{"compound": "(11-20)-oriented rhombohedral Pt3Co surface", "space_group": "#166", "system": "film 8.2 angstroms in thickness", "method": "SOGGA", "calculated E_gap [eV]": 0.00}
{"compound": "ScSbSe3", "space_group": "P21/m", "method": "r2SCAN+rVV10", "calculated E_gap [eV]": 0.79}
{"compound": "monoclinic ordered ScZrFeSi0.5Ge1.5", "space_group": "#8", "method": "r2SCAN+rVV10", "calculated E_gap [eV]": 0.00}
{"compound": "TaCrGe", "system": "(10-10) film, about 12 Å thick (on the ordered crystal's own axes), with Nb for the outermost Ta", "method": "HISS", "calculated E_gap [eV]": 0.00}